DFT results

Formula; System; Functional; Remark; Minimum bond distance r_min(O–Hf) [angstrom]; Length of the longest oxygen–hafnium bond [angstrom]
bare monoclinic HfO2(001); "surface O atom (bonded to 4 Hf; 2.8 Å below the adsorbate-free surface's top heavy atom) beside intact adsorbed CHF3, coverage 0.95 per nm²"; r2SCAN+rVV10; "the surface is metastable, as it has a lower form; a bond of the surface opens"; 2.03; 2.41